Ba4VN4 [P-1]; r2SCAN; second-order elastic constant C11 79.1 GPa; second-order elastic constant C12 24.8 GPa; second-order elastic constant C13 35.8 GPa; second-order elastic constant C22 66.0 GPa; second-order elastic constant C23 32.6 GPa; second-order elastic constant C33 63.0 GPa
monoclinic Fe3O2(PO4)2 [No. 14]; r2SCAN+U; second-order elastic constant C44 68.4 GPa; second-order elastic constant C55 51.0 GPa; second-order elastic constant C66 68.7 GPa; second-order elastic constant C15 17.7 GPa; second-order elastic constant C25 19.2 GPa; second-order elastic constant C35 -3.8 GPa